| Compound | Symmetry | Case | Theory | Remark | Highest optical phonon frequency at Γ [1/cm] |
|---|---|---|---|---|---|
| tetragonal Ag5Al4 | I4/mmm, #139 | - | EAM (force field) | without LO-TO splitting | 254 |
| trigonal Li3LuBi2 | P-3m1, #164 | - | SevenNet-0 (machine-learned potential) | without LO-TO splitting | 303 |
| tetragonal YZn2Ga2 | P4/nmm, #129 | - | SevenNet-0 (machine-learned potential) | without LO-TO splitting | 239 |
| CsPH | C2/m | - | GGA-PBEsol | without LO-TO splitting | 2167 |
| Hf3SbN | Pm-3m | - | PET-OMat-S (machine-learned potential) | without LO-TO splitting | 458 |
| Pb2BeSTe2 | I4/mmm | - | SevenNet-0 (machine-learned potential) | without LO-TO splitting | 588 |
| rhombohedral CoCuAl5 | R3m, #160 | - | PET-OMat-S (machine-learned potential) | without LO-TO splitting | 365 |
| trigonal Co2Pb3 | P-3m1, #164 | - | EAM (force field) | doubtful: it relaxed to a cell whose proportions differ from the given one's by over 8%; without LO-TO splitting | 147 |
| trigonal Ag3In2 | P-3m1, #164 | - | PET-OMat-S (machine-learned potential) | without LO-TO splitting | 167 |
| cubic VPb | P2_13, #198 | - | PET-OMat-S (machine-learned potential) | without LO-TO splitting | 196 |
| rhombohedral MgSn2As2 | R-3m, #166 | - | AM05 | without LO-TO splitting | 208 |
| trigonal W2Mo2CrN5 | P3m1, #156 | - | PET-OMat-S (machine-learned potential) | without LO-TO splitting | 547 |
| monoclinic TiV2TaC4 | P2/m, #10 | - | PET-OMat-S (machine-learned potential) | without LO-TO splitting | 720 |
| orthorhombic Ge5SnSe4Te2 | Pmm2, #25 | - | PET-OMAD-S (machine-learned potential) | without LO-TO splitting | 142 |
| rhombohedral Cd3Hg4STe6 | R3m, #160 | - | Stillinger-Weber (force field) | without LO-TO splitting | 326 |
| rhombohedral cerium gallate | R-3c, #167 | - | SevenNet-l3i5 (machine-learned potential) | without LO-TO splitting | 663 |
| rhombohedral Ti2Au2C | R-3m, #166 | - | MACE-MPA-0 (machine-learned potential) | without LO-TO splitting | 468 |
| orthorhombic uranium disilicide | Cmmm, #65 | - | PET-OMat-S (machine-learned potential) | without LO-TO splitting | 343 |
| TiTaWCo | F-43m | - | HSE | without LO-TO splitting | 252 |
| orthorhombic Co2Ni12CuAg | Cmmm, #65 | - | SevenNet-0 (machine-learned potential) | without LO-TO splitting | 275 |
| Mg3Zn4Si2 | P-62m | - | GGA-PBEsol | without LO-TO splitting | 303 |
| tetragonal Sc2MnCdC | P4/mmm, #123 | - | PET-OMat-S (machine-learned potential) | not the ground state; without LO-TO splitting | 682 |
| hexagonal BaPdO3 | P6_3/mmc, #194 | - | GGA-PBEsol | without LO-TO splitting | 594 |
| hexagonal ZrPo | P6_3/mmc, #194 | - | GGA-PBEsol | without LO-TO splitting | 176 |
| trigonal InSbSSe2 | P3m1, #156 | - | PET-OMAD-S+D3(BJ) (machine-learned potential) | without LO-TO splitting | 236 |
| monoclinic C5H8F4N2O | C2/c, #15 | at p = 0.5 GPa | rVV10 | without LO-TO splitting | 3046 |
| tetragonal ZrPt2Ni | I4/mmm, #139 | - | r²SCAN | without LO-TO splitting | 199 |
| rhombohedral Mg2GaBiO6 | R3, #146 | - | MACE-MPA-0 (machine-learned potential) | without LO-TO splitting | 579 |
| tetragonal ordered InAu2Sb0.5P0.5 | I4/mmm, #139 | - | GGA-PBEsol | without LO-TO splitting | 214 |
| cubic LiVIrAl | F-43m, #216 | - | DFT-LDA | without LO-TO splitting | 485 |
| orthorhombic TiZr2Ru4Ge2Si2 | Immm, #71 | - | PET-OMAD-S (machine-learned potential) | without LO-TO splitting | 439 |
| orthorhombic VMoSi | Pnma, #62 | - | PET-OMat-S (machine-learned potential) | without LO-TO splitting | 480 |